Simulation summary

r²SCAN+rVV10 predicts that Ta on Ge's site in cristobalite-like GeSe2 (I-42d) has a Bader charge of the Ta atom (defect charge +1) of 1.84 e, a Bader charge of the Ta atom (defect charge 0) of 1.71 e, a Bader charge of the Ta atom (defect charge -1) of 1.85 e and a Bader charge of the Ta atom (defect charge -2) of 1.73 e. DFT-r2SCAN predicts that Ta_i in ZnInGaO4 (R3m) (remark: this charge state isn't settled) has a Bader charge of the Ta atom (defect charge +3) of 2.31 e. r²SCAN+rVV10 gives Ta_i in B1 PbS a Bader charge of the Ta atom (defect charge +5) of 1.99 e. DFT-r2SCAN gives Ta_Ge in quartz-type GeO2 a Bader charge of the Ta atom (defect charge +1) of 2.96 e and a Bader charge of the Ta atom (defect charge -1) of 3.00 e. DFT-r2SCAN gives Ta_Y in bixbyite Y2O3 (on the 24d site with 6 O neighbours at a mean 2.28 Å) a Bader charge of the Ta atom (defect charge +2) of 2.99 e, a Bader charge of the Ta atom (defect charge 0) of 2.03 e and a Bader charge of the Ta atom (defect charge -1) of 1.59 e. DFT-r2SCAN predicts that interstitial Ta in ZrO2 (P42/nmc) (remark: this charge state isn't settled) has a Bader charge of the Ta atom (defect charge +5) of 2.84 e, a Bader charge of the Ta atom (defect charge +3) of 2.27 e and a Bader charge of the Ta atom (defect charge +1) of 1.66 e. r²SCAN+rVV10 gives Ta_Ge in rhombohedral GeTe a Bader charge of the Ta atom (defect charge +3) of 1.36 e, a Bader charge of the Ta atom (defect charge +2) of 1.29 e and a Bader charge of the Ta atom (defect charge +1) of 1.18 e. r²SCAN+rVV10 gives Ta_i in ZB InP (remark: this charge state isn't settled) a Bader charge of the Ta atom (defect charge +5) of 1.62 e, a Bader charge of the Ta atom (defect charge +2) of 1.20 e and a Bader charge of the Ta atom (defect charge +1) of 1.07 e. r²SCAN+rVV10 gives Ta_Zn in sphalerite ZnTe a Bader charge of the Ta atom (defect charge +2) of 1.40 e, a Bader charge of the Ta atom (defect charge +1) of 1.24 e, a Bader charge of the Ta atom (defect charge 0) of 1.03 e and a Bader charge of the Ta atom (defect charge -1) of 1.06 e. r²SCAN+rVV10 predicts that Ta_i in α-As2Se3 has a Bader charge of the Ta atom (defect charge +4) of 1.79 e, a Bader charge of the Ta atom (defect charge +1) of 1.65 e, a Bader charge of the Ta atom (defect charge -1) of 1.66 e and a Bader charge of the Ta atom (defect charge -2) of 1.64 e. r²SCAN+rVV10 gives Ta_i in 2H-WS2 (P63/mmc) (remark: this charge state isn't settled) a Bader charge of the Ta atom (defect charge 0) of 1.49 e.